Computed values

We ran BLYP+D3(BJ) on Ga3Al2N5 [R3m] (+1.5% biaxial strain in the (0001) plane) and found that its directional harmonic mean hole mass ⟨1/m_h*⟩⁻¹ is 0.572 m0.

When Ga4TeSe3 [P3m1] is calculated with PBE+rVV10L, the directional harmonic mean hole mass ⟨1/m_h*⟩⁻¹ is 0.145 m0.

We ran GLLB-SC on CsBe2BO3F2 [R32] and found that its directional harmonic mean hole mass ⟨1/m_h*⟩⁻¹ is 2.116 m0.

We ran LDA on Pb2MgMoO6 [I4/m] (remark: doubtful) and found that its directional harmonic mean hole mass ⟨1/m_h*⟩⁻¹ is 0.733 m0.

We ran AM05 on Sr2HfTiO6 [P4/mmm] (remark: doubtful) and found that its directional harmonic mean hole mass ⟨1/m_h*⟩⁻¹ is 1.245 m0.

When Rb4Cl3Br [Pmmm] is calculated with RPBE, the directional harmonic mean hole mass ⟨1/m_h*⟩⁻¹ is 1.085 m0.

When SnO2 [P3121] is calculated with GLLB-SC (remark: doubtful), the directional harmonic mean hole mass ⟨1/m_h*⟩⁻¹ is 2.134 m0.

When KLiHI [P4mm] is calculated with PBE+D3(BJ) (remark: doubtful), the directional harmonic mean hole mass ⟨1/m_h*⟩⁻¹ is 0.628 m0.

When Tl3As5O9 [P31m] is calculated with mBJ (remark: doubtful), the directional harmonic mean hole mass ⟨1/m_h*⟩⁻¹ is 2.815 m0.

When Sr2BiNbO6 [Pmm2] is calculated with revTPSS (remark: doubtful), the directional harmonic mean hole mass ⟨1/m_h*⟩⁻¹ is 1.123 m0.

When Mg2ZrTiO6 [Fm-3m] is calculated with vdW-DF (remark: doubtful), the directional harmonic mean hole mass ⟨1/m_h*⟩⁻¹ is 1.606 m0.

When monoclinic Cd3TeO6 ((001) plane strained biaxially by +2%, remaining dimensions unchanged) is calculated with GGA-PBEsol, the directional harmonic mean hole mass ⟨1/m_h*⟩⁻¹ is 1.514 m0 and the average in-plane normal stress (+ tensile, − compressive) is 5.821 GPa.

We ran GGA-PBEsol on SrAl2HfO6 [P4/mmm] and found that its directional harmonic mean hole mass ⟨1/m_h*⟩⁻¹ is 0.816 m0.

When PbCdSSe [P3m1] (+0.5% uniaxial strain along [11-20]) is calculated with SCAN, the directional harmonic mean hole mass ⟨1/m_h*⟩⁻¹ is 0.517 m0.

When Al12As9SbP2 [Pm] (ε_biax = +2.4% in the (010) plane) is calculated with GGA-PBE, the directional harmonic mean hole mass ⟨1/m_h*⟩⁻¹ is 0.238 m0, the elastic strain energy is 11.84 meV per atom and the average in-plane normal stress (+ tensile, − compressive) is 3.275 GPa.

When a 2D form of Ge2PBr (in-plane strain: -1%, biaxial) is calculated with r²SCAN, the directional harmonic mean hole mass ⟨1/m_h*⟩⁻¹ is 0.284 m0.

When rock-salt LiCl [Fm-3m] (ε_biax = +0.8% in the (110) plane) is calculated with GGA-PBE (remark: doubtful), the directional harmonic mean hole mass ⟨1/m_h*⟩⁻¹ is 1.182 m0.

When Ba2PbSn3O9 [P4/mmm] (under 5 GPa) is calculated with GGA-PBE (remark: doubtful), the directional harmonic mean hole mass ⟨1/m_h*⟩⁻¹ is 1.469 m0.

When LaLuAl2O6 [R32] (+2% uniaxial strain along [0001]) is calculated with GGA-PBEsol, the directional harmonic mean hole mass ⟨1/m_h*⟩⁻¹ is 1.721 m0, the elastic strain energy is 4.105 meV per atom and the uniaxial normal stress (compression negative) is 6.579 GPa.

When CdZnSeTe [P3m1] (+2.25% biaxial strain in the (11-20) plane, other dimensions held) is calculated with LDA, the directional harmonic mean hole mass ⟨1/m_h*⟩⁻¹ is 0.153 m0, the elastic strain energy is 10.79 meV per atom and the average in-plane normal stress (+ tensile, − compressive) is 2.654 GPa.

We ran GGA-PBEsol on MgTiO3 [R-3c] and found that its directional harmonic mean hole mass ⟨1/m_h*⟩⁻¹ is 0.637 m0.

We ran GGA-PBEsol on Cs2Pb2Cl3IBr2 [Pmm2] (ε_biax = +1% in the (001) plane) and found that its directional harmonic mean hole mass ⟨1/m_h*⟩⁻¹ is 0.193 m0, its elastic strain energy is 1.106 meV per atom and its average in-plane normal stress (+ tensile, − compressive) is 0.445 GPa.

We ran GGA-PBEsol on Cd5S2Se2Te [I-4m2] (-1.5% strain applied along the [001] axis) and found that its directional harmonic mean hole mass ⟨1/m_h*⟩⁻¹ is 0.174 m0, its elastic strain energy is 0.454 meV per atom and its uniaxial normal stress (compression negative) is -0.343 GPa.

When ZrTi3N4Cl4 [Cmm2] is calculated with LDA, the directional harmonic mean hole mass ⟨1/m_h*⟩⁻¹ is 0.366 m0.

We ran GGA-PBEsol on TiO2 [P42/nmc] (on the lattice of HfO2) and found that its directional harmonic mean hole mass ⟨1/m_h*⟩⁻¹ is 1.331 m0. Experiment gives unstrained TiO2 (anatase, I41/amd) a hole mass of 0.8 m_e.

We ran r²SCAN+D3(BJ) on Cu6Hg3As4S12 [R3] (-3% uniaxial strain along [0001]) and found that its directional harmonic mean hole mass ⟨1/m_h*⟩⁻¹ is 0.305 m0, its elastic strain energy is 4.938 meV per atom and its uniaxial normal stress (compression negative) is -2.608 GPa.

When GeSn3S5Se3 [Pm] is calculated with PBE+D3(BJ), the directional harmonic mean hole mass ⟨1/m_h*⟩⁻¹ is 0.639 m0.

When Ba2ZrSnO6 [P4/mmm] is calculated with LAK (remark: doubtful), the directional harmonic mean hole mass ⟨1/m_h*⟩⁻¹ is 1.152 m0.

When GaAl2N3 [Pm] (+1% strain applied along the [010] axis) is calculated with GGA-PBE, the directional harmonic mean hole mass ⟨1/m_h*⟩⁻¹ is 0.622 m0, the elastic strain energy is 0.967 meV per atom and the uniaxial normal stress (compression negative) is 2.885 GPa.

When a sheet of Ga2SeS is calculated with GGA-PBE, the directional harmonic mean hole mass ⟨1/m_h*⟩⁻¹ is 3.115 m0.

We ran GGA-PBEsol on Zn4S3Te [Cm] (remark: doubtful) and found that its directional harmonic mean hole mass ⟨1/m_h*⟩⁻¹ is 0.325 m0.

We ran GGA-PBEsol on baddeleyite (ZrO2) (remark: doubtful) and found that its directional harmonic mean hole mass ⟨1/m_h*⟩⁻¹ is 2.502 m0.